compound & space group & theory & Debye temperature (Θ$_{D}$) [K] \\
\hline
calcium magnesium silicide & Pnma & HSEsol & 517 \\